Computed values

Task: estimate the r2SCAN result for an O atom (bonded to 2 In and 1 Zn; 3.99 Å from the defect) at an O vacancy (charge +2; the missing O was bonded to 2 Ga and 1 Zn; nearest metals Ga at 2.1 Å, Ga at 2.7 Å, Zn at 2.7 Å, Ga at 3.4 Å and Zn at 3.9 Å) in amorphous phase of InGaZnO$_4$ (270 K/ps quench) (remark: such values missed their lab check; a learned potential made the glass; the sign means little, as η is near 1).
Answer: quadrupole coupling C_Q of ¹⁷O 4.32 MHz and field-gradient asymmetry η 0.91